Q: What does a learned potential, harmonic, on a structure that the potential relaxed and DFT didn't give for Na3VSeS3 (Cc)?
A: The minimum optical mode frequency at Γ from a machine-learning force field (MLFF, imaginary modes negative) is 47 1/cm, the MLIP highest zone-center phonon frequency without the non-analytical correction is 508 1/cm, the lowest cell-doubling zone-boundary phonon frequency (MLIP, imaginary modes shown as negative) is 33 1/cm, the maximum phonon frequency (machine-learning potential) is 508 1/cm and the upper-to-lower edge frequency ratio of the lowest phonon band gap (machine-learning potential, 1 if no gap) is 1.41.

Task: estimate the a learned potential, harmonic, on a structure that the potential relaxed and DFT didn't result for YNiIr3Zn (P-6m2) (element: Y).
Answer: minimum optical mode frequency at Γ from a machine-learning force field (MLFF, imaginary modes negative) 45 1/cm, MLIP highest zone-center phonon frequency without the non-analytical correction 310 1/cm, lowest cell-doubling zone-boundary phonon frequency (MLIP, imaginary modes shown as negative) -26 1/cm, imaginary soft-mode frequency from an ML potential (most negative value, 0 if none) -26 1/cm and maximum phonon frequency (machine-learning potential) 320 1/cm

Q: What does a learned potential, harmonic, on a structure that the potential relaxed and DFT didn't give for intermetallic ScZr (Pm-3m)?
A: The minimum optical mode frequency at Γ from a machine-learning force field (MLFF, imaginary modes negative) is 189 1/cm, the MLIP highest zone-center phonon frequency without the non-analytical correction is 189 1/cm, the lowest cell-doubling zone-boundary phonon frequency (MLIP, imaginary modes shown as negative) is -112 1/cm, the imaginary soft-mode frequency from an ML potential (most negative value, 0 if none) is -112 1/cm and the maximum phonon frequency (machine-learning potential) is 191 1/cm.

Q: What does a learned potential, harmonic, on a structure that the potential relaxed and DFT didn't give for K2BaSnS4 (Cm)?
A: The minimum optical mode frequency at Γ from a machine-learning force field (MLFF, imaginary modes negative) is 69 1/cm, the MLIP highest zone-center phonon frequency without the non-analytical correction is 346 1/cm, the lowest cell-doubling zone-boundary phonon frequency (MLIP, imaginary modes shown as negative) is 35 1/cm, the imaginary soft-mode frequency from an ML potential (most negative value, 0 if none) is 0 1/cm, the maximum phonon frequency (machine-learning potential) is 371 1/cm and the average phonon frequency from a machine-learning interatomic potential is 167 1/cm.

Task: estimate the a learned potential, harmonic, on a structure that the potential relaxed and DFT didn't result for BKO4Zr (Pnma).
Answer: minimum optical mode frequency at Γ from a machine-learning force field (MLFF, imaginary modes negative) 17 1/cm, MLIP highest zone-center phonon frequency without the non-analytical correction 1322 1/cm, lowest cell-doubling zone-boundary phonon frequency (MLIP, imaginary modes shown as negative) 41 1/cm, imaginary soft-mode frequency from an ML potential (most negative value, 0 if none) 0 1/cm, maximum phonon frequency (machine-learning potential) 1393 1/cm and average phonon frequency from a machine-learning interatomic potential 449 1/cm

Q: What does a learned potential, harmonic, on a structure that the potential relaxed and DFT didn't give for gadolinium osmium hydride (GdOsH3) (Pm-3m) (element: H)?
A: The minimum optical mode frequency at Γ from a machine-learning force field (MLFF, imaginary modes negative) is 98 1/cm, the MLIP highest zone-center phonon frequency without the non-analytical correction is 1257 1/cm, the lowest cell-doubling zone-boundary phonon frequency (MLIP, imaginary modes shown as negative) is -27 1/cm, the imaginary soft-mode frequency from an ML potential (most negative value, 0 if none) is -27 1/cm and the maximum phonon frequency (machine-learning potential) is 1505 1/cm.

Q: What does a learned potential, harmonic, on a structure that the potential relaxed and DFT didn't give for intermetallic MgHg2 (P6222)?
A: The minimum optical mode frequency at Γ from a machine-learning force field (MLFF, imaginary modes negative) is 16 1/cm, the MLIP highest zone-center phonon frequency without the non-analytical correction is 204 1/cm, the lowest cell-doubling zone-boundary phonon frequency (MLIP, imaginary modes shown as negative) is -11 1/cm, the imaginary soft-mode frequency from an ML potential (most negative value, 0 if none) is -11 1/cm and the maximum phonon frequency (machine-learning potential) is 211 1/cm.

Task: estimate the a learned potential, harmonic, on a structure that the potential relaxed and DFT didn't result for potassium copper silicide (K3CuSi4) (Ama2).
Answer: minimum optical mode frequency at Γ from a machine-learning force field (MLFF, imaginary modes negative) 24 1/cm, MLIP highest zone-center phonon frequency without the non-analytical correction 492 1/cm, lowest cell-doubling zone-boundary phonon frequency (MLIP, imaginary modes shown as negative) -21 1/cm, imaginary soft-mode frequency from an ML potential (most negative value, 0 if none) -21 1/cm and maximum phonon frequency (machine-learning potential) 494 1/cm